PBEsol gives the band of the twist of CH2 bonded to two C (mixed with the rock of CH3 bonded to C; one mode per cell) at the reacting site before the step O-Ru(EtCp)* + N2H4 → O-Ru(NHNH2)* + EtCpH (earlier: Ru(EtCp)(dmpd) binds at O-H and loses dmpd as Hdmpd; dmpd = 2,4-dimethylpentadienyl) on OH-terminated α-cristobalite SiO$_2$(101) with 4.9 single Si-OH groups per nm² (1.6 nm² surface cell) (remark: such values missed their lab check in r2SCAN+rVV10; another conformer than in r2SCAN+rVV10) a harmonic frequency ω of 1228 cm^-1.